First-principles data

Q: What does DFT (r2SCAN) give for a Zn atom (bonded to 4 O; 3.55 Å from the defect) at an O vacancy (charge +2; the missing O was bonded to 1 In, 1 Ga and 1 Zn; nearest metals Ga at 2.0 Å, Zn at 2.3 Å, In at 2.8 Å, Ga at 3.1 Å and Zn at 3.1 Å) in amorphous In-Ga-Zn oxide (In:Ga:Zn = 1:4:1) (remark: such values missed their lab check; a learned potential made the glass; includes a lasting rearrangement of the glass; the sign means little, as η is near 1)?
A: The QCC C_Q for Zn-67 is -20.2 MHz and the quadrupolar asymmetry is 0.97.

Task: estimate the HISS result for (V_O + H) near the interface of GaN(0001) with overlying Al₂SiO₅ (GaN(0001̄)/a-Al₂SiO₅, N face, interface 2, distance 1.1 Å into a-Al₂SiO₅) (remark: one site in one model; a lower structure may be missing; the passivant doesn't stay bonded at the defect; includes a wider rearrangement of the stack; its depth differs with its charge; not checked against measurements).
Answer: energy change upon passivation, with atoms supplied by or released as H₂ molecules and the Fermi energy at the center of the GaN bandgap (negative when exothermic) -1.76 eV

Task: estimate the optB88-vdW//rev-vdW-DF2 result for the reaction Rh(CH₂CHCH₂)₃* + O* → Rh(CH₂CHCH₂)₂* + CH₂CH(CH₂)O* on the Rh(100) surface (remark: the same calculation in rev-vdW-DF2 missed its lab check; a bond is so stretched that an adsorbate may be little more than its pieces; the barrier may be far too high, as the path may not begin at the reactant's lowest pose; the path may not begin at the reactant's pose; DFT didn't follow the whole path).
Answer: activation energy E_a (reference: reactants adsorbed separately) 1.15 eV

Q: What does ωB97M-V//r2SCAN+rVV10 give for the etch step (*O)3Si(OH) + HF(g) + NH3(g) → (*O)2SiF(OH) + *OH + NH3(g) (HF breaking the Si-O back bond, with NH3 as the proton's relay) on OH-terminated α-cristobalite SiO₂(101) (4.9 single silanols/nm²) (surface unit cell of 1.63 nm²) (remark: r2SCAN+rVV10 missed its lab check on barriers; a barrierless path may exist; a higher saddle may lie on the way; the product is barely a minimum; the saddle covers only a later part of the step; the saddle covers only part of the step)?
A: The reverse activation energy from the adsorbed products is 0.01 eV.

Task: estimate the hybrid DFT (HSE06) result for Al on C's site next to Mg on C's site in C (Fd-3m) (charge +1, spin 1, about C3v symmetry, nucleus: C with 4 C at 1.53 to 1.54 Å, 2.39 Å from the atom with the most spin, mean of 6 alike).
Answer: isotropic ¹³C hyperfine coupling constant 11.2 MHz, ¹³C anisotropic hyperfine parameter b (A∥ = a + 2b) 2.35 MHz, integrated spin magnetization in the atom's Voronoi volume 0.033 electrons, l = 0 projected spin population in the atom's PAW sphere 0.004 electrons and spin-up minus spin-down p occupation in the atom's PAW sphere 0.022 electrons

Task: estimate the ωB97M-V/SMD//B3LYP-D4 result for the first transition state for oxidising the In-As bond of the cluster In(OH)₂(H₂O)-AsH₂ (modelling InAs) with H₂O₂ in water (6 further explicit waters, etchant at 1 mol/L, multistep oxidation; at this point: In-O forms and 2 H transfers).
Answer: Wiberg bond index (WBI) for the In-As bond to the departing group 0.90, q_IAO(central In) 1.27 e, net atomic charge of the leaving As from IAO population analysis -0.21 e and WBI(In–O, forming) 0.19

Q: What does PBEsol on rescaled r2SCAN geometries give for (100) cleavage of indium monoarsenide (F4̄3m) (split across an interplanar gap of 1.53 Å, exposing indium on one face and arsenic on the opposite face) (remark: not checked against measurements; may be of another magnetic state; may depend on the slab's thickness)?
A: The rigid decohesion energy (sum over both surfaces, no relaxation) is 2.92 J m⁻².

Q: What does optB88-vdW//rev-vdW-DF2 give for breakdown of CH₂NH₂ already adsorbed on Co/Si-terminated CoSi₂(110) into CH₂* and NH₂* (remark: the same calculation in rev-vdW-DF2 missed its lab check)?
A: The E_TS − E_IS, with the adsorbed reactant as initial state is 1.00 eV.